Task: estimate the ωB97M-V//ωB97X-D3(BJ) result for the gas-phase protolysis Rh(cod)Cp + CH3OH → Rh(CH3O)(cod) + CpH (cod: 1,5-cyclooctadiene) (remark: this method missed its lab check on activation energies; the saddle lies below the separated products).
Answer: enthalpy barrier at 298 K with respect to the free reactants on the singlet potential energy surface 113.7 kJ mol⁻¹

Q: What does r²SCAN-D4//PBE0-D3(BJ) give for the gas-phase reaction Co(dmap)2 + H2O → Co(OH)(dmap) + Hdmap (dmap: 1-dimethylamino-2-propoxo) (remark: not checked against measurements; the saddle lies below the separated products; the products need a change of spin; the barrier from the reactants' complex may be much higher)?
A: The ΔH‡ (298 K), one step, relative to separated reactants is 13.2 kJ mol⁻¹.

Task: estimate the r²SCAN-D4//PBE0-D3(BJ) result for the gas-phase reaction TiHBr3 → TiBr2 + HBr (remark: not checked against measurements; the saddle lies below the separated products; the functionals disagree widely; the program warned about an electronic state; the products need a change of spin).
Answer: single-step enthalpy barrier at 298 K 235.8 kJ mol⁻¹

Task: estimate the ωB97M(2)//PBE0-D3(BJ) result for the gas-phase reaction CH3NHCH2CH2N(CH3)CH3 → CH3N(CH3)CH2CH2NCH2 + H2 (remark: the same calculation in ωB97M-V missed its lab check on main-group barriers).
Answer: single-step activation enthalpy at 298 K 291.5 kJ mol⁻¹

Q: What does r²SCAN-D4//ωB97X-D3(BJ) give for gas-phase ligand exchange between TaCl5 and Si2H6 to form TaHCl4 and SiH3SiH2Cl (remark: not checked against measurements)?
A: The enthalpy barrier at 298 K with respect to the free reactants on the singlet potential energy surface is 76.5 kJ mol⁻¹.

Task: estimate the PW6B95-D3(BJ)//ωB97X-D3(BJ) result for the gas-phase protolysis MoO2Br2 + HCl → MoO2BrCl + HBr (remark: the same calculation in ωB97M-V missed its lab check on activation energies).
Answer: enthalpy barrier at 298 K with respect to the free reactants on the singlet potential energy surface 54.7 kJ mol⁻¹

Q: What does ωB97M-V//PBE0-D3(BJ) give for the gas-phase reaction CH3NH2 → CH2NH + H2 (remark: this method missed its lab check on main-group barriers)?
A: The single-step activation enthalpy at 298 K is 433.7 kJ mol⁻¹.

Task: estimate the r²SCAN-D4//PBE0-D3(BJ) result for the gas-phase reaction TaBr5 + H2S → TaBr4(SH) + HBr (remark: not checked against measurements; the saddle lies below the separated products; the barrier from the reactants' complex may be much higher).
Answer: ΔH‡ (298 K), one step, relative to separated reactants 16.5 kJ mol⁻¹